Computed values

crystal & space group & system & method & result \\
\hline
BiTe$_{3}$ & P4/mmm, no. 123 & - & PET-MAD-S 1.6 (machine-learned potential) & lowest zone-centre optic mode frequency (negative when imaginary) 25.52 1/cm \\
Zn$_{2}$Cd$_{3}$Se$_{4}$Te & Cm, no. 8 & pressurized to 4 GPa & HSE06 & V/N 25.9 Å^3/atom \\
Ti2GaN & P63/mmc & - & r²SCAN & phonon resistivity ρ$_{ph}$ perpendicular to c at T = 300 K 21.09 μΩ cm; 300 K lattice-scattering resistivity along c 24.14 μΩ cm; electron-phonon coupling parameter 0.294; electronic mean free path ℓ at 300 K 7.583 nm \\
ZnIrBa$_{2}$N & P4/mmm, no. 123 & uniaxially strained by +2% along [110] & r²SCAN & V/N 25.6 Å^3/atom \\
AgAuZr$_{4}$ & P4/mmm, no. 123 & - & LDA & theoretical band gap E$_{g}$ 0.00 eV \\
MoTi & Cmme, no. 67 & - & r²SCAN & V/N 16.3 Å^3/atom \\
Mn2OsSn & F-43m & on the lattice of Mn2FeSn & HSE06 & magnetic moment per atom 2.03 Bohr magnetons per atom \\
ZnCdTe$_{2}$ & R3m, no. 160 & - & r²SCAN+rVV10 & V/N 31.3 Å^3/atom \\